First-principles data

At the DFT (LDA) level, cubic InO<sub>4</sub>V<sub>2</sub> in No. 227 (remark: not the ground state) shows a formation energy of -2.1 eV atom⁻¹.